LDA gives Co3Si [Fm-3m, #225] a net moment of 0.83 μB per atom.

r²SCANh gives C6H6BrN [P21/m, #11] a computed smallest direct gap of 4.718 eV.

r²SCAN+SOC predicts that Ni2AuIn2 [P3m1] (at 16 GPa) has a volume of 15.2 Å³ per atom.

r²SCAN-L gives B2 NiTi [Pm-3m] (at 16 GPa) a reflectance at 589 nm of 29.97 %, a refractive index at 589 nm of 2.772, an extinction coefficient at 589 nm of 1.266, a refractive index at 193 nm of 0.729 and an extinction coefficient at 193 nm of 2.198.

r²SCAN+rVV10 gives TiTa2VS8 [P2/m, #10] (remark: doubtful: it includes the strain energy of another functional's geometry) an energy of formation of -1.34 eV per atom.

PET-OMat-S (machine-learned potential) predicts that FeAg3 [Pm-3m, #221] (remark: not the ground state) has a volume of 16.7 Å³ per atom.

HSE06 gives Cu3Mo13 [Amm2] (+2.25% shear strain between [100] and [001]) a density of states within about 0.4 eV of the Fermi level of 0.585 states/eV per atom.

MS1 predicts that Sr2Au6Ge [Fm-3m, #225] has a computed band gap of 0.00 eV.

r²SCAN gives SrMoF6 [Fm-3m] a computed band gap of 0.00 eV.

r²SCAN predicts that BaLaMn2S5 [P4/mmm] has a net moment of 1.00 μB per atom.

DD-r²SCANH predicts that K2Li3Br5 [C2/m, #12] has a computed smallest direct gap of 7.412 eV.

optB88-vdW gives Mg3Y3AgCuZn [P-6] (remark: doubtful: it includes the strain energy of another functional's geometry) an energy of formation of -0.29 eV per atom.

AM05 predicts that TiAl3-type Pd3In (+3% strain along the [100] axis, no transverse cell relaxation) has a density of states within about 0.2 eV of the Fermi level of 0.417 states/eV per atom and a mean Fermi velocity of 6.257 10⁵ m/s.

r²SCAN predicts that L12 TiCo3 [Pm-3m, #221] ((110)-plane biaxial strain: +1.5%) (remark: doubtful) has a density of states within about 0.2 eV of the Fermi level of 0.834 states/eV per atom, a mean Fermi velocity of 2.748 10⁵ m/s, a spin polarisation near the Fermi level of -92.42 %, a largest spin moment on one atom of 1.328 μB, an energy relative to the unstrained cell of 5.414 meV/atom and a mean in-plane stress, positive in tension of 5.301 GPa.

HSE06+D3(BJ) predicts that C6H9N3S2 [P21, #4] ((001)-plane biaxial strain: +2.4%) has a computed band gap of 2.99 eV.

GGA-PBEsol predicts that Ca2CuAgCoO2S2 [I-4m2] has a lattice constant a of 3.788 Å, a lattice constant c of 18.10 Å, a density of 5.200 g/cm³ and a mean distance to the nearest neighbour of 2.310 Å.

PET-MAD-S 1.6 (machine-learned potential) gives CsTcI6 [R-3m, #166] (remark: without LO-TO splitting) a top optical phonon of 165 cm⁻¹.

r²SCAN gives LaPd2 [Fd-3m, #227] (remark: doubtful: two programs disagree under PBEsol) a volume of 20.0 Å³ per atom.

TM predicts that Li2NiBr5 [Cm, #8] has a net moment of 0.00 μB per atom.

rVV10 gives thiourea (CH4N2S) [Pnma] (+2.4% uniaxial strain along [001], other dimensions held) a mean electron mass of 1.47 electron masses.

HSE06 gives Lu2FeGaC [P4/mmm, #123] a volume of 16.7 Å³ per atom.

GGA-PBEsol gives Cs3Ag2I [P4/mmm, #123] ([100] axis strained uniaxially by -3%) an energy relative to the unstrained cell of 1.902 meV/atom and a uniaxial stress, positive in tension of -0.454 GPa.

PBEsol+DMFT predicts that BaSrRh2O6 [P3m1] (+2.4% biaxial strain in the (0001) plane) has a computed band gap of 0.00 eV.

MACE-MPA-0 (machine-learned potential) gives CrMo3C2N2 [P3m1] a bulk modulus of 399 GPa.